Simulation summary

At the DFT-r2SCAN level, an O atom (bonded to 3 Ga; 2.96 Å from the defect) at an O vacancy (charge +2; the missing O was bonded to 3 Ga; nearest metals Ga at 1.9 Å, Ga at 2.6 Å, Ga at 2.8 Å, Ga at 3.0 Å and Ga at 3.0 Å) in amorphous gallium zinc oxide with an atomic Ga:Zn ratio of 5:1 (remark: such values missed their lab check; a learned potential made the glass; includes a lasting rearrangement of the glass) shows a C_Q(¹⁷O) of 4.37 MHz and a quadrupolar asymmetry of 0.58.
According to r2SCAN with semicore states, an O atom (bonded to 3 In and 1 Zn at 2.02 to 2.21 Å) in amorphous indium zinc oxide with an atomic In:Zn ratio of 5:1 (quenched structure 7, no defects) (remark: such values missed their lab check; a learned potential made the glass) has a C_Q(¹⁷O) of 1.90 MHz.
According to DFT-r2SCAN, an O atom (bonded to 1 In and 2 Ga; 2.76 Å from the defect) at an O vacancy (charge +2; the missing O was bonded to 1 In and 2 Ga; nearest metals Ga at 2.1 Å, Ga at 2.2 Å, In at 2.3 Å, Ga at 3.2 Å and In at 3.5 Å) in amorphous indium gallium oxide with an atomic In:Ga ratio of 2:1 (remark: such values missed their lab check; a learned potential made the glass) has a C_Q(¹⁷O) of 6.18 MHz and a quadrupolar asymmetry of 0.31.
At the DFT-r2SCAN level, an O atom (bonded to 2 In and 2 Zn; 3.27 Å from the defect) at an O vacancy holding one H (charge +1; as H on metal; the missing O was bonded to 1 In and 3 Zn; nearest metals Zn at 2.0 Å, Zn at 2.2 Å, In at 2.6 Å, Zn at 2.7 Å and Zn at 3.2 Å) in amorphous indium zinc oxide with an atomic In:Zn ratio of 1:5 (remark: such values missed their lab check; a learned potential made the glass) shows a C_Q(¹⁷O) of -2.40 MHz and a quadrupolar asymmetry of 0.84.